First-principles data

phonons at Γ and the response to a field (r²SCAN) predicts that Mg2HgCdS4 (space group I-42m) has a relative permittivity εr (static, AMSET input) of 9.3 and an effective polar-mode energy Epo of 29 meV.
r²SCAN+rVV10 gives TlScSe2 (space group R-3m) a largest eigenvalue of κ_lat (r2SCAN, phonon BTE, T = 300 K) of 1.95 W m-1 K-1.
MPB, on r²SCAN with the gap of HSE06 gives InGa3N4 (space group P-43m) a minimum pitch between two waveguides at 1550 nm of 1803 nm.
r²SCAN predicts that Sc4Rh7Ge6 (space group Im-3m) has a formation enthalpy of -0.98 eV/atom.
r²SCAN predicts that the (100) surface of MgAg6Sn (space group Pmm2) has a surface energy of 0.81 J m⁻².
r²SCAN+rVV10 gives TlPr4Te3 (space group I4/mmm) (remark: 4f moments left out) a net magnetic moment μ of 0.00 μB per atom.
r²SCAN predicts that ZrTaC2 (space group R-3m) has a theoretical density of 10.26 g/cm³, a signed distance to the hull of all other phases (positive above) of -18 meV per atom, an atomization energy per atom of 8.12 eV/atom and a N(EF) of 0.27 per eV per atom.
r²SCAN gives Na3MoN3 (space group Cc) an atomic volume of 15.0 Å3/atom.